Computed values

According to r2SCAN on r2SCAN+rVV10 geometries, a surface Si atom (bonded to 3 C, and to O of the adsorbate; level with the adsorbate-free surface's top heavy atom) beside reacted MeOH (split into CH3O (on Si) and H (on C)) on clean 4H-SiC(11-20) surface (adsorbed at a surface density of 0.93 × 10¹⁴ per cm²) (remark: other products may be lower) has a Bader charge of Si (ground state) of 2.90 e and a Bader charge of Si (with the core hole, counting its charge) of 2.26 e.
According to DFT (r2SCAN), vacancy-assisted Si migration in Mo3Al (Pm-3n) (Si substituting for Mo together with an Mo vacancy as the initial state, whose lowest-energy solute-vacancy complex places Si on an Al site) has a Bader charge of Si (in the lowest state) of -0.83 e, a magnetic moment of Si (in the lowest state) of 0 μB, a relaxation volume (in the lowest state) of -5.8 Å³, a shortest Si-Al distance (in the lowest state) of 2.69 Å and a shortest Si-Mo distance (in the lowest state) of 2.71 Å.
At the r2SCAN on r2SCAN+rVV10 geometries level, a surface Si atom (bonded to 3 N, and to O of the adsorbate; 0.1 Å below the adsorbate-free surface's top heavy atom) beside reacted O3 (split into OH (with H from the slab, on Si), O (on Si) and O (on N)) on β-Si3N4(0001) with 6.0 Si-H and 6.0 NH per nm² (adsorbed at a surface density of 0.67 × 10¹⁴ per cm²) (remark: other products may be lower) shows a Bader charge of Si (ground state) of 3.10 e and a Bader charge of Si (with the core hole, counting its charge) of 3.08 e.
At the r2SCAN on r2SCAN+rVV10 geometries level, a surface Si atom (bonded to 3 Co and 2 Si, and to Si of the adsorbate; level with the adsorbate-free surface's top heavy atom) beside reacted SiBr4 (split into Br2Si (on Co and Si) and 2 × Br (on Co and Si)) on pristine CoSi2(111) terminated by a complete Si–Co–Si triple layer (adsorbed at a surface density of 0.91 × 10¹⁴ per cm²) (remark: other products may be lower) shows a Bader charge of Si (ground state) of 0.45 e and a Bader charge of Si (with the core hole, counting its charge) of -0.57 e.